Task: estimate the ωB97M-V/C-PCM//B3LYP-D4 result for NH₃-mediated W–O bond scission in the WO₃ model cluster WO₂(OH)-OWO₂OH in water (1 M etchant, 3 more waters treated explicitly, bond from the metal to the incoming group forms first) (remark: this method missed its lab check; includes the metal's uptake of water; the metal may hold too few waters; forms with a further bridge, which can be much lower, were left out).
Answer: Gibbs energy of the reactant complex relative to the separated reactants (25 °C) -53.1 kJ/mol, Gibbs energy of the first transition state relative to the separated reactants (W-N forms and H transfer, 25 °C) 14.5 kJ/mol, Gibbs energy of the intermediate relative to the separated reactants (with the bond whole and a new group other than water on the metal, 25 °C) -83.8 kJ/mol, Gibbs energy of the second transition state relative to the separated reactants (W-O breaks, 25 °C) -17.4 kJ/mol and Gibbs energy of the product complex relative to the separated reactants (25 °C) -54.6 kJ/mol

Q: What does ωB97M-V/SMD//B3LYP-D4 give for the aqueous cleavage of the B-N bond of B(OH)2-NHBH2 (a cluster model of boron nitride) by F⁻ (3 further explicit waters, etchant at 1 mol/L, associative path) (remark: this method missed its lab check)?
A: The Gibbs energy of the reactant complex relative to the separated reactants (25 °C) is 24.7 kJ/mol, the Gibbs energy of the first transition state relative to the separated reactants (B-F forms, 25 °C) is 50.5 kJ/mol, the Gibbs energy of the intermediate relative to the separated reactants (adduct, 25 °C) is 27.3 kJ/mol, the Gibbs energy of the second transition state relative to the separated reactants (B-N breaks and H transfer, 25 °C) is 114.4 kJ/mol and the Gibbs energy of the product complex relative to the separated reactants (25 °C) is -9.7 kJ/mol.

Q: What does ωB97M-V/C-PCM//B3LYP-D4 give for the aqueous cleavage of the Si-O bond of Si(OSiH3)2Cl-OSiH3 (a cluster model of SiO2) by OH⁻ (3 further explicit waters, etchant at 1 mol/L, associative path) (remark: this method missed its lab check)?
A: The Gibbs energy of the reactant complex relative to the separated reactants (25 °C) is 48.1 kJ/mol, the Gibbs energy of the first transition state relative to the separated reactants (Si-O forms and H transfer, 25 °C) is 59.7 kJ/mol, the Gibbs energy of the intermediate relative to the separated reactants (adduct, 25 °C) is -17.8 kJ/mol, the Gibbs energy of the second transition state relative to the separated reactants (Si-O breaks and H transfer, 25 °C) is 27.0 kJ/mol and the Gibbs energy of the product complex relative to the separated reactants (25 °C) is -22.1 kJ/mol.

Q: What does DLPNO-CCSD(T)/CBS//B3LYP-D4 plus ωB97M-V/SMD solvation give for the aqueous oxidation of the Si-Ge bond of SiH3-GeH3 (a cluster model of SiGe) by H2O2 (3 further explicit waters, etchant at 1 mol/L, multistep oxidation) (remark: this method missed its lab check)?
A: The Gibbs energy of the reactant complex relative to the separated reactants (25 °C) is 32.0 kJ/mol, the Gibbs energy of the intermediate relative to the separated reactants (adduct, 25 °C) is 117.2 kJ/mol, the Gibbs energy of the second transition state relative to the separated reactants (Ge-O forms, Si-Ge breaks, O-O breaks and H transfer, 25 °C) is 140.9 kJ/mol and the Gibbs energy of the product complex relative to the separated reactants (25 °C) is -407.5 kJ/mol.

Task: estimate the r2SCAN-D4/SMD//B3LYP-D4 result for the aqueous cleavage of the Si-Ge bond of SiH2F-GeH3 (a cluster model of SiGe) by F⁻ (3 further explicit waters, etchant at 1 mol/L, associative path) (remark: this method missed its lab check).
Answer: Gibbs energy of the reactant complex relative to the separated reactants (25 °C) 37.8 kJ/mol, Gibbs energy of the first intermediate relative to the separated reactants (adduct, 25 °C) 0.0 kJ/mol, Gibbs energy of the second intermediate relative to the separated reactants (adduct, 25 °C) 38.0 kJ/mol, Gibbs energy of the third transition state relative to the separated reactants (Si-Ge breaks, 25 °C) 45.7 kJ/mol, Gibbs energy of the third intermediate relative to the separated reactants (with the bond broken and a new group on the center, 25 °C) 19.6 kJ/mol and Gibbs energy of the fourth transition state relative to the separated reactants (H transfer, 25 °C) 16.6 kJ/mol

Task: estimate the PBE0-D3(BJ)/SMD//B3LYP-D4 result for the aqueous cleavage of the Si-Si bond of SiH(OSiH3)2-SiH3 (a cluster model of silicon's native oxide) by water (model with 3 extra explicit waters, reacting associatively in pure water) (remark: this method missed its lab check).
Answer: Gibbs energy of the reactant complex relative to the separated reactants (25 °C) 25.9 kJ/mol, Gibbs energy of the first transition state relative to the separated reactants (Si-O forms and 2 H transfers, 25 °C) 76.2 kJ/mol, Gibbs energy of the first intermediate relative to the separated reactants (adduct, 25 °C) 69.5 kJ/mol, Gibbs energy of the second transition state relative to the separated reactants (Si-Si breaks, 25 °C) 98.1 kJ/mol, Gibbs energy of the second intermediate relative to the separated reactants (with the bond broken and a new group on the center, 25 °C) 65.4 kJ/mol and Gibbs energy of the product complex relative to the separated reactants (25 °C) -88.0 kJ/mol

Task: estimate the DLPNO-CCSD(T)/CBS//B3LYP-D4 plus ωB97M-V/SMD solvation result for the aqueous cleavage of the In-P bond of In(OH)2(H2O)-PH2 (a cluster model of InP) by water (2 further explicit waters, in pure water, hydrolysis) (remark: this method missed its lab check; includes the metal's uptake of water; the metal may hold too few waters).
Answer: Gibbs energy of the reactant complex relative to the separated reactants (25 °C) 5.2 kJ/mol, Gibbs energy of the first transition state relative to the separated reactants (H transfer, 25 °C) 100.7 kJ/mol, Gibbs energy of the intermediate relative to the separated reactants (with the bond whole and no new group other than water on the metal, 25 °C) 37.9 kJ/mol, Gibbs energy of the second transition state relative to the separated reactants (In-P breaks, 25 °C) 48.8 kJ/mol and Gibbs energy of the product complex relative to the separated reactants (25 °C) 45.7 kJ/mol

Task: estimate the LC-ωPBE-D3(BJ)/SMD//B3LYP-D4 result for the reaction of Hf(OH)₃-NHHf(OH)₃ (a model cluster for the oxidized hafnium nitride surface) with H₂O₂ in water that breaks the Hf–N bond without O–O cleavage (1 M etchant, 3 more waters treated explicitly, bond from the metal to the incoming group forms first) (remark: this method missed its lab check; includes the metal's uptake of water; the metal may hold too few waters; forms with a further bridge, which can be much lower, were left out).
Answer: Gibbs energy of the reactant complex relative to the separated reactants (25 °C) -163.9 kJ/mol, Gibbs energy of the first transition state relative to the separated reactants (Hf-O forms and H transfer, 25 °C) -100.9 kJ/mol, Gibbs energy of the first intermediate relative to the separated reactants (with the bond whole and a new group other than water on the metal, 25 °C) -169.6 kJ/mol, Gibbs energy of the second intermediate relative to the separated reactants (with the bond whole and a new group other than water on the metal, 25 °C) -164.9 kJ/mol and Gibbs energy of the product complex relative to the separated reactants (25 °C) -239.5 kJ/mol

Q: What does ωB97M-V/C-PCM//B3LYP-D4 give for the aqueous cleavage of the Ge-S bond of GeH2(OH)-SGeH3 (a cluster model of GeS2) by H3PO4 (3 further explicit waters, etchant at 1 mol/L, direct path with no adduct) (remark: this method missed its lab check)?
A: The Gibbs energy of the reactant complex relative to the separated reactants (25 °C) is 25.7 kJ/mol, the Gibbs energy of the transition state relative to the separated reactants (Ge-O forms, Ge-S breaks and 2 H transfers, 25 °C) is 82.5 kJ/mol and the Gibbs energy of the product complex relative to the separated reactants (25 °C) is 32.6 kJ/mol.

Q: What does ωB97M-V/SMD//B3LYP-D4 give for Si–O bond scission in Si(CH₃)(OH)₂–OSi(OH)₃ (low-k SiCOH cluster model) by HF together with H₃O⁺ in water (3 additional explicit water molecules, 1 M preassociated etchant, associative pathway) (remark: this method missed its lab check)?
A: The Gibbs energy of the reactant complex relative to the separated reactants (25 °C) is 18.5 kJ/mol, the Gibbs energy of the first transition state relative to the separated reactants (Si-F forms and 2 H transfers, 25 °C) is 53.9 kJ/mol, the Gibbs energy of the first intermediate relative to the separated reactants (adduct, 25 °C) is 21.5 kJ/mol, the Gibbs energy of the second transition state relative to the separated reactants (H transfer, 25 °C) is 48.5 kJ/mol, the Gibbs energy of the second intermediate relative to the separated reactants (adduct, 25 °C) is 44.1 kJ/mol and the Gibbs energy of the third intermediate relative to the separated reactants (adduct, 25 °C) is 37.1 kJ/mol.

Task: estimate the PBE0-D3(BJ)/SMD//B3LYP-D4 result for the aqueous cleavage of the Al-N bond of Al(OH)2(H2O)-NHAl(OH)2(H2O) (a cluster model of AlN) by OH⁻ (3 further explicit waters, etchant at 1 mol/L, hydrolysis) (remark: this method missed its lab check; includes the metal's uptake of water; the metal may hold too few waters; forms with a further bridge, which can be much lower, were left out).
Answer: Gibbs energy of the reactant complex relative to the separated reactants (25 °C) -54.9 kJ/mol, Gibbs energy of the transition state relative to the separated reactants (Al-N breaks, 25 °C) -2.7 kJ/mol and Gibbs energy of the product complex relative to the separated reactants (25 °C) -81.9 kJ/mol

Q: What does PBE0-D3(BJ)/SMD//B3LYP-D4 give for aqueous-phase acidic hydrolysis of the silicon–nitrogen bond by H₃O⁺ in silicon nitride modeled as the Si(NHSiH₃)(OH)₂-NHSiH₃ cluster (associative pathway, 3 additional explicit waters, etchant concentration 1 mol/L) (remark: this method missed its lab check)?
A: The Gibbs energy of the reactant complex relative to the separated reactants (25 °C) is 16.9 kJ/mol, the Gibbs energy of the first transition state relative to the separated reactants (Si-O forms, 25 °C) is 45.2 kJ/mol, the Gibbs energy of the first intermediate relative to the separated reactants (adduct, 25 °C) is 31.9 kJ/mol, the Gibbs energy of the second intermediate relative to the separated reactants (adduct, 25 °C) is 42.7 kJ/mol, the Gibbs energy of the third intermediate relative to the separated reactants (adduct, 25 °C) is -0.9 kJ/mol and the Gibbs energy of the product complex relative to the separated reactants (25 °C) is -29.4 kJ/mol.

Q: What does PBE0-D3(BJ)/SMD//B3LYP-D4 give for Si-Ge bond breaking by H2O in the water-solvated SiH₃-GeH₃ cluster model of SiGe (+3 explicit H2O, pure H2O, direct, no adduct) (remark: this method missed its lab check)?
A: The Gibbs energy of the reactant complex relative to the separated reactants (25 °C) is 20.0 kJ/mol, the Gibbs energy of the first transition state relative to the separated reactants (Si-O forms, Si-Ge breaks and 2 H transfers, 25 °C) is 100.8 kJ/mol, the Gibbs energy of the intermediate relative to the separated reactants (with the bond broken and a new group on the center, 25 °C) is 91.7 kJ/mol and the Gibbs energy of the product complex relative to the separated reactants (25 °C) is -27.5 kJ/mol.

Task: estimate the ωB97M-V/C-PCM//B3LYP-D4 result for Si-Ge bond breaking by H2O in the water-solvated SiHF₂-GeH₃ cluster model of SiGe (model with 3 extra explicit waters, reacting associatively in pure water) (remark: this method missed its lab check).
Answer: Gibbs energy of the reactant complex relative to the separated reactants (25 °C) 20.9 kJ/mol, Gibbs energy of the first transition state relative to the separated reactants (Si-O forms and 2 H transfers, 25 °C) 58.5 kJ/mol, Gibbs energy of the intermediate relative to the separated reactants (adduct, 25 °C) 37.0 kJ/mol, Gibbs energy of the second transition state relative to the separated reactants (Si-Ge breaks and 2 H transfers, 25 °C) 71.3 kJ/mol and Gibbs energy of the product complex relative to the separated reactants (25 °C) -87.3 kJ/mol

Q: What does ωB97M-V/SMD//B3LYP-D4 give for the aqueous cleavage of the Ga-N bond of GaCl2(H2O)-NH2 (a cluster model of GaN) by acid hydrolysis with H3O⁺ (3 further explicit waters, etchant at 1 mol/L, hydrolysis) (remark: this method missed its lab check; includes the metal's uptake of water; the metal may hold too few waters)?
A: The Gibbs energy of the reactant complex relative to the separated reactants (25 °C) is 14.6 kJ/mol, the Gibbs energy of the transition state relative to the separated reactants (Ga-N breaks and H transfer, 25 °C) is 57.4 kJ/mol and the Gibbs energy of the product complex relative to the separated reactants (25 °C) is 1.8 kJ/mol.

Q: What does r2SCAN-D4/SMD//B3LYP-D4 give for Si–N bond cleavage in SiF₃-NHSiH₃ (a silicon nitride cluster model) by OH⁻ with N(CH₃)₄⁺ in aqueous solution (3 additional explicit water molecules, 1 M preassociated etchant, associative pathway) (remark: this method missed its lab check)?
A: The Gibbs energy of the reactant complex relative to the separated reactants (25 °C) is 1.7 kJ/mol, the Gibbs energy of the first transition state relative to the separated reactants (Si-O forms and H transfer, 25 °C) is 14.9 kJ/mol, the Gibbs energy of the first intermediate relative to the separated reactants (adduct, 25 °C) is -75.3 kJ/mol, the Gibbs energy of the second transition state relative to the separated reactants (H transfer, 25 °C) is -27.8 kJ/mol, the Gibbs energy of the second intermediate relative to the separated reactants (adduct, 25 °C) is -30.1 kJ/mol and the Gibbs energy of the third intermediate relative to the separated reactants (adduct, 25 °C) is -39.6 kJ/mol.